[r²SCAN+U] uvarovite (Ca3Cr2Si3O12): maximum atomic magnetic moment μ_max = 2.46 μ_B, magnetization = 0.00 T, min(E_non-FM) − E_FM = -1.1 meV per magnetic atom
[r²SCAN+rVV10] Cs4Pr6OsI13 (C2/m) (remark: 4f moments left out; the magnetic order is undecided): maximum atomic magnetic moment μ_max = 0.07 μ_B, magnetization = 0.01 T
[r²SCAN+U] Ba16LaCu7NbTe7O48 (No. 65) (remark: the magnetic order is undecided): maximum atomic magnetic moment μ_max = 0.73 μ_B, magnetization = 0.01 T, min(E_non-FM) − E_FM = -13 meV per magnetic atom
[r2SCAN] KFe4B4 (No. 86): maximum atomic magnetic moment μ_max = 1.86 μ_B, magnetization = 0.00 T, magnitude of the spin polarisation P at the Fermi energy = 0.00 %, min(E_non-FM) − E_FM = -38 meV per magnetic atom
[r2SCAN] CoNi2Pt (P4/mmm): maximum atomic magnetic moment μ_max = 2.11 μ_B, magnetization = 0.98 T, magnitude of the spin polarisation P at the Fermi energy = 65 %, min(E_non-FM) − E_FM = 80 meV per magnetic atom
[r²SCAN+rVV10] Ba7RuBi2 (No. 36) (remark: the magnetic order is undecided): maximum atomic magnetic moment μ_max = 0.11 μ_B, magnetization = 0.05 T, magnitude of the spin polarisation P at the Fermi energy = 26 %
[r2SCAN] CsTi3O6 (Immm) (remark: the magnetic order is undecided): maximum atomic magnetic moment μ_max = 0.25 μ_B, magnetization = 0.08 T, magnitude of the spin polarisation P at the Fermi energy = 100 %, min(E_non-FM) − E_FM = 0.0 meV per magnetic atom
[r2SCAN] MnCo2 (No. 164): maximum atomic magnetic moment μ_max = 3.40 μ_B, magnetization = 2.37 T, magnitude of the spin polarisation P at the Fermi energy = 50 %, min(E_non-FM) − E_FM = 190 meV per magnetic atom
[r2SCAN] Sc17Mo3TcO35F (No. 1) (remark: the magnetic order is undecided): maximum atomic magnetic moment μ_max = 1.69 μ_B, magnetization = 0.00 T, min(E_non-FM) − E_FM = -1 meV per magnetic atom
[r2SCAN] Co2TiGa (No. 225): maximum atomic magnetic moment μ_max = 1.17 μ_B, magnetization = 0.00 T, magnitude of the spin polarisation P at the Fermi energy = 0.00 %, min(E_non-FM) − E_FM = -41 meV per magnetic atom [experiment: saturation moment per atom = 0.188 μB (at 4.2 or 5 K)]
[r2SCAN] La47MgNi15C (Cm) (remark: the magnetic order is undecided): maximum atomic magnetic moment μ_max = 0.08 μ_B, magnetization = 0.01 T, magnitude of the spin polarisation P at the Fermi energy = 2 %
[r²SCAN+U] LiZn5Ni24O30 (No. 12): maximum atomic magnetic moment μ_max = 1.66 μ_B, magnetization = 0.01 T, magnitude of the spin polarisation P at the Fermi energy = 14 %, min(E_non-FM) − E_FM = -66 meV per magnetic atom
[r2SCAN] Eu6ClF13 (No. 11) (remark: the magnetic order is undecided): maximum atomic magnetic moment μ_max = 6.51 μ_B, magnetization = 1.56 T, min(E_non-FM) − E_FM = 0.0 meV per magnetic atom
[r2SCAN] BiVO3 (R3c): maximum atomic magnetic moment μ_max = 1.50 μ_B, magnetization = 0.38 T, min(E_non-FM) − E_FM = 1 meV per magnetic atom
[r2SCAN] Fe3Cd2B (No. 213): maximum atomic magnetic moment μ_max = 2.58 μ_B, magnetization = 1.06 T, magnitude of the spin polarisation P at the Fermi energy = 19 %, min(E_non-FM) − E_FM = 73 meV per magnetic atom
[r²SCAN+rVV10] GdIn17Ga18As36 (No. 115) (remark: the magnetic order is undecided): maximum atomic magnetic moment μ_max = 7.02 μ_B, magnetization = 0.04 T, min(E_non-FM) − E_FM = 0.0 meV per magnetic atom
[r2SCAN] Na2Ti6O11 (No. 12): maximum atomic magnetic moment μ_max = 0.34 μ_B, magnetization = 0.00 T, magnitude of the spin polarisation P at the Fermi energy = 0.00 %, min(E_non-FM) − E_FM = -19 meV per magnetic atom
[r2SCAN] Cs5Ir14O28 (No. 174) (remark: the magnetic order is undecided): maximum atomic magnetic moment μ_max = 0.30 μ_B, magnetization = 0.13 T, magnitude of the spin polarisation P at the Fermi energy = 59 %, min(E_non-FM) − E_FM = 0.0 meV per magnetic atom
[r²SCAN+U] elpasolite K2NaCrF6 (remark: the magnetic order is undecided): maximum atomic magnetic moment μ_max = 2.40 μ_B, magnetization = 0.25 T, min(E_non-FM) − E_FM = 0.0 meV per magnetic atom
[r²SCAN+rVV10] TiNb2Se6 (No. 164) (remark: the magnetic order is undecided): maximum atomic magnetic moment μ_max = 0.53 μ_B, magnetization = 0.10 T, magnitude of the spin polarisation P at the Fermi energy = 63 %, min(E_non-FM) − E_FM = 1 meV per magnetic atom
[r2SCAN] Co3Pt (No. 11): maximum atomic magnetic moment μ_max = 2.02 μ_B, magnetization = 1.43 T, magnitude of the spin polarisation P at the Fermi energy = 67 %, min(E_non-FM) − E_FM = 33 meV per magnetic atom [experiment: Co3Pt (phase not stated): saturation magnetisation = 1.382 T (chemically ordered)]
[r²SCAN+U] Ca4Fe14O25 (No. 155): maximum atomic magnetic moment μ_max = 3.98 μ_B, magnetization = 0.47 T, min(E_non-FM) − E_FM = -112 meV per magnetic atom
[r2SCAN] Sc2Ti8C9 (No. 12) (remark: the magnetic order is undecided): maximum atomic magnetic moment μ_max = 0.07 μ_B, magnetization = 0.05 T, magnitude of the spin polarisation P at the Fermi energy = 17 %
[r²SCAN+U] K3Mo2O8 (No. 12) (remark: the magnetic order is undecided): maximum atomic magnetic moment μ_max = 0.43 μ_B, magnetization = 0.05 T, min(E_non-FM) − E_FM = 0.0 meV per magnetic atom
[r2SCAN] Y16Si11Te (No. 81) (remark: the magnetic order is undecided): maximum atomic magnetic moment μ_max = 0.04 μ_B, magnetization = 0.02 T, magnitude of the spin polarisation P at the Fermi energy = 20 %
[r²SCAN+U] Ba16Y7PdMo8O48 (I4/mmm): maximum atomic magnetic moment μ_max = 0.54 μ_B, magnetization = 0.07 T, min(E_non-FM) − E_FM = 1 meV per magnetic atom
[r²SCAN+rVV10] GdIn7Se20 (No. 1) (remark: the magnetic order is undecided): maximum atomic magnetic moment μ_max = 6.97 μ_B, magnetization = 0.10 T, min(E_non-FM) − E_FM = 0.0 meV per magnetic atom
[r2SCAN] CeAl31N32 (No. 215) (remark: the magnetic order is undecided): maximum atomic magnetic moment μ_max = 0.74 μ_B, magnetization = 0.02 T, min(E_non-FM) − E_FM = 0.0 meV per magnetic atom
[r2SCAN] gamma-Co2Zn11: maximum atomic magnetic moment μ_max = 0.86 μ_B, magnetization = 0.10 T, magnitude of the spin polarisation P at the Fermi energy = 58 %, min(E_non-FM) − E_FM = 22 meV per magnetic atom
[r²SCAN+rVV10] rock-salt manganese(II) oxide: maximum atomic magnetic moment μ_max = 4.16 μ_B, magnetization = 0.00 T, min(E_non-FM) − E_FM = -123.2 meV per magnetic atom [experiment: ordered moment = 5 μB (for Mn, neutron diffraction)]
[r2SCAN] Nd10SiO4(AsO4)9 (No. 82) (remark: 4f moments left out; the magnetic order is undecided): maximum atomic magnetic moment μ_max = 0.18 μ_B, magnetization = 0.01 T, min(E_non-FM) − E_FM = 0.0 meV per magnetic atom
[r2SCAN] ScCo2Al (No. 225) (remark: the magnetic order is undecided): maximum atomic magnetic moment μ_max = 0.64 μ_B, magnetization = 0.00 T, magnitude of the spin polarisation P at the Fermi energy = 0.00 %, min(E_non-FM) − E_FM = -1 meV per magnetic atom